Calculated properties

r2SCAN meta-GGA predicts that Mg4P6ON12 (I-43m, cubic) has a volume of 11.5 Å³/atom. Boltzmann equation in PET-MAD, on a structure that the potential relaxed and DFT didn't gives Zn2PI (Pbca) (temperature: 300) a mean width of the phonons, as a share of their frequency, at 300 K by the Boltzmann equation in a learned potential of 16.82 %.